formula	space group	case	theory	remark	result	measured
Ga$_2$PSb	P$\bar{4}$m2, no. 115	-	PBE+D3(BJ)	-	shear modulus (Hill average) 39.51 GPa; Young's modulus (Hill average) 97.82 GPa; elastic constant C11 122.7 GPa; elastic constant C12 20.47 GPa; elastic constant C13 43.31 GPa; elastic constant C33 100.3 GPa	-
Cd$_3$SeTe$_2$	P3m1, no. 156	in the Hg$_3$SeTe$_2$ lattice	PET-OMat-S+D3(BJ) (machine-learned potential)	-	shear modulus (Hill average) 13.22 GPa; Young's modulus (Hill average) 35.58 GPa; elastic constant C11 60.49 GPa; elastic constant C12 29.67 GPa; elastic constant C13 25.19 GPa; elastic constant C33 64.72 GPa	-
Na$_2$PdC$_2$	P$\bar{3}$m1, no. 164	-	DFT-PBEsol	-	shear modulus (Hill average) 21.72 GPa; Young's modulus (Hill average) 56.75 GPa; elastic constant C11 47.18 GPa; elastic constant C12 20.73 GPa; elastic constant C13 16.16 GPa	-
HfWCN	P3m1, no. 156	-	PET-OMat-S (machine-learned potential)	-	shear modulus (Hill average) 194.2 GPa; Young's modulus (Hill average) 479.0 GPa; elastic constant C11 579.0 GPa; elastic constant C12 153.7 GPa; elastic constant C13 131.9 GPa; elastic constant C33 708.3 GPa	-
SnSi$_2$	Imm2, no. 44	-	DFT-PBE	-	shear modulus (Hill average) 43.89 GPa; Young's modulus (Hill average) 107.5 GPa; Poisson's ratio (Hill average) 0.225; Vickers hardness (empirical estimate) 6.628 GPa; longitudinal speed of sound in a polycrystal 5.666 km/s	-
Nb$_3$Co$_2$Ni$_2$Si$_5$	Pmm2, no. 25	-	MACE-MPA-0 (machine-learned potential)	-	shear modulus (Hill average) 52.93 GPa; Young's modulus (Hill average) 143.4 GPa	-
In$_4$PSb$_3$	P$\bar{4}$m2, no. 115	in the In$_4$AsSb$_3$ lattice	DFT-PBEsol	-	shear modulus (Hill average) 22.09 GPa; Young's modulus (Hill average) 56.29 GPa; elastic constant C11 75.24 GPa; elastic constant C12 18.32 GPa; elastic constant C13 31.48 GPa; elastic constant C33 60.51 GPa	-
ZrMoS$_4$	P$\bar{6}$m2, no. 187	-	GFN1-xTB (tight binding)	doubtful: it relaxed to a cell whose proportions differ from the given one's by over 8%	shear modulus (Hill average) 20.30 GPa; Young's modulus (Hill average) 54.04 GPa; elastic constant C11 128.2 GPa; elastic constant C12 54.90 GPa; elastic constant C13 17.01 GPa	-
Cd$_6$S$_3$Se$_2$Te	Cm, no. 8	-	Stillinger-Weber (force field)	-	shear modulus (Hill average) 32.70 GPa; Young's modulus (Hill average) 81.88 GPa	-
Hf2Zr2TiN5	R-3m	-	PET-OMat-S (machine-learned potential)	-	shear modulus (Hill average) 142.4 GPa; Young's modulus (Hill average) 357.3 GPa; elastic constant C11 419.8 GPa; elastic constant C12 142.8 GPa; elastic constant C13 163.8 GPa; elastic constant C33 401.2 GPa	-
GaIn$_3$O$_6$	R$\bar{3}$, no. 148	-	SevenNet-l3i5 (machine-learned potential)	-	shear modulus (Hill average) 57.60 GPa; Young's modulus (Hill average) 149.3 GPa; elastic constant C11 254.4 GPa; elastic constant C12 115.1 GPa; elastic constant C13 64.54 GPa; elastic constant C33 154.2 GPa	-
ScInO$_3$	R32, no. 155	ordered, space group R32, 88% unlike pairs	DFT-PBEsol	-	shear modulus (Hill average) 68.90 GPa; Young's modulus (Hill average) 182.9 GPa; highest zone-centre vibration of the computed cell 630.0 cm⁻¹; energy relative to the R3c order 2.564 meV/atom	-
NiAg3	P4/mmm	-	PET-OMat-S (machine-learned potential)	-	shear modulus (Hill average) 27.06 GPa; Young's modulus (Hill average) 74.76 GPa; Poisson's ratio (Hill average) 0.382; longitudinal speed of sound in a polycrystal 3.763 km/s; transverse speed of sound in a polycrystal 1.647 km/s; elastic Debye temperature 220.1 K	-
Se	P3$_1$21, no. 152	-	PBEsol+D3	-	shear modulus (Hill average) 25.89 GPa; Young's modulus (Hill average) 63.77 GPa; elastic constant C11 56.81 GPa; elastic constant C12 15.71 GPa; elastic constant C13 33.70 GPa	Se (amorphous): shear modulus 3.69 GPa (derived from measured elastic constants), Young's modulus 10.3 GPa (293 K)
TiSiO$_4$	F$\bar{4}$3m, no. 216	-	MACE-MPA-0 (machine-learned potential)	-	shear modulus (Hill average) 26.75 GPa; Young's modulus (Hill average) 73.97 GPa; highest zone-centre vibration of the computed cell 1088 cm⁻¹	-
NbTaSi$_2$	Pmmm, no. 47	-	PET-OMat-S (machine-learned potential)	-	shear modulus (Hill average) 76.18 GPa; Young's modulus (Hill average) 198.1 GPa; Poisson's ratio (Hill average) 0.300; longitudinal speed of sound in a polycrystal 5.568 km/s; transverse speed of sound in a polycrystal 2.976 km/s; elastic Debye temperature 393.4 K	-
Ba$_2$InSbO$_6$	P4/mmm, no. 123	-	PBE+D3(BJ)	-	shear modulus (Hill average) 77.11 GPa; Young's modulus (Hill average) 190.3 GPa; elastic constant C11 248.2 GPa; elastic constant C12 66.62 GPa; elastic constant C13 58.39 GPa; elastic constant C33 212.2 GPa	-
LuGa2AlO6	R3	-	MACE-MPA-0 (machine-learned potential)	-	shear modulus (Hill average) 79.69 GPa; Young's modulus (Hill average) 207.9 GPa; elastic constant C11 322.8 GPa; elastic constant C12 153.9 GPa; elastic constant C13 99.44 GPa; elastic constant C33 266.5 GPa	-
B2 MgAu	Pm$\bar{3}$m, no. 221	-	MACE-MPA-0 (machine-learned potential)	-	shear modulus (Hill average) 27.73 GPa; Young's modulus (Hill average) 74.05 GPa; elastic constant C11 91.94 GPa; elastic constant C12 66.23 GPa; elastic constant C44 46.10 GPa	-
2H-GaSb	-	-	DFT-PBE	doubtful	shear modulus (Hill average) 27.06 GPa; Young's modulus (Hill average) 67.89 GPa; elastic constant C11 84.96 GPa; elastic constant C12 32.62 GPa; elastic constant C13 19.12 GPa; elastic constant C33 103.0 GPa	GaSb (F-43m): Young's modulus 85 GPa (polycrystal, 298 K); GaSb (phase not stated): shear modulus 34.2 GPa (isotropic average)
WVN$_2$	P3m1, no. 156	-	PET-OMat-S (machine-learned potential)	-	shear modulus (Hill average) 233.3 GPa; Young's modulus (Hill average) 573.2 GPa; elastic constant C11 638.0 GPa; elastic constant C12 214.4 GPa; elastic constant C13 171.2 GPa; elastic constant C33 781.9 GPa	-
Bi3SbSe6	R3m	-	PET-MAD-S 1.6+D3(BJ) (machine-learned potential)	-	shear modulus (Hill average) 19.84 GPa; Young's modulus (Hill average) 50.12 GPa; elastic constant C11 73.43 GPa; elastic constant C12 22.06 GPa; elastic constant C13 22.54 GPa; elastic constant C33 44.90 GPa	-
SrInSn	Pnma, no. 62	-	MACE-MPA-0 (machine-learned potential)	-	shear modulus (Hill average) 13.95 GPa; Young's modulus (Hill average) 36.74 GPa	-
NaScZn$_4$P$_4$	P2/m, no. 10	-	DFT-PBEsol	doubtful	shear modulus (Hill average) 48.34 GPa; Young's modulus (Hill average) 120.1 GPa; Poisson's ratio (Hill average) 0.242; longitudinal speed of sound in a polycrystal 5.714 km/s; transverse speed of sound in a polycrystal 3.335 km/s; elastic Debye temperature 425.6 K	-